Simulation summary

compound; symmetry; system; functional; remark; result
wurtzite AlN; P63mc; Sr on Al's site, charge +1, spin 1, about Cs symmetry; r2SCAN on HSE06 geometries; -; "combined contribution of all aluminum atoms to the net spin magnetisation -0.01 electrons; combined contribution of all nitrogen atoms to the net spin magnetisation 1.90 electrons; combined contribution of all strontium atoms to the net spin magnetisation 0.10 electrons"
α-alumina; -; complex formed by fluorine on the oxygen site and gallium on the aluminum site, q = 0, S = 1/2, approximately C1 symmetry; DD-PBE0 on HSE06 geometries; this charge is never the stable one; "combined contribution of all aluminum atoms to the net spin magnetisation 0.02 electrons; combined contribution of all fluorine atoms to the net spin magnetisation 0.12 electrons; combined contribution of all gallium atoms to the net spin magnetisation 0.48 electrons; combined contribution of all oxygen atoms to the net spin magnetisation 0.38 electrons"